DFT results

in-layer Mn interstitial defect in free-standing ML 2H-MoSe2; hybrid DFT (HSE06) (remark: the same atoms are lower as another defect; such sites, shapes and spins missed their lab check); q_Bader(Mn), charge state -1 0.69 e
GaAl7N8 in No. 8, Mn at the Al position (Mn_{Al}), chemically ordered alloy, 4b site, 4 N neighbors, mean bond length 1.89 Å; DFT (r2SCAN); Bader charge on Mn for defect charge state q = +2 1.69 e; Bader charge on Mn for defect charge state q = +1 1.63 e; Bader charge on Mn for defect charge state q = 0 1.51 e; Bader charge on Mn for defect charge state q = -1 1.28 e